monoclinic platinous nitrate (P2₁/c, monoclinic) (at 300 K) was studied in r2SCAN+rVV10, where its frequency below which heat is carried in 100 nm grains (90%) equals 123 cm-1.